Calculated properties

an O vacancy in amorphous InGaZnO4 (cooled at 270 K/ps), 168-atom sample no. 7, Fermi level at the conduction band minimum, against ½O2
functional: HISS
remark: a learned potential made the glass; not checked against measurements; corrected for the glass's own relaxation
min. E<sub>f</sub> over sites (charge state +2): 2.83 eV